Crystal, Symmetry, System, Theory, κL along a [W/(m K)], "κL,b [W/(m K)]", c-axis lattice thermal conductivity [W/(m K)]
BaLaCrO4, #107, 300 K, r²SCAN+U, 4.4, 4.4, 3.3
chalcopyrite ZnSnP2, -, 600 K, r2SCAN, 16, 16, 17